Computed values

Q: What does r2SCAN ΔSCF on r2SCAN+rVV10 geometries give for a surface W atom (bonded to H and 10 W, and to B of the adsorbate; level with the adsorbate-free surface's top heavy atom; one of 3 alike) beside the adsorbed product of the step BH3 → BH2* + H* on bare (110)-oriented tungsten surface (adsorbed at a surface density of 0.88 × 10¹⁴ per cm²) (remark: its lab check passed, but had no case like this; the product may have lower forms)?
A: The E_B(W 4f7/2) (E_F = 0, calibrated to one experimental line) is 31.30 eV, the W 4f7/2 binding energy shift relative to the substrate peak is -0.09 eV, the initial-state term of ΔE_B(W 4f7/2) relative to the substrate line is 0.00 eV and the W 4f7/2 final-state shift vs. the substrate line is -0.09 eV.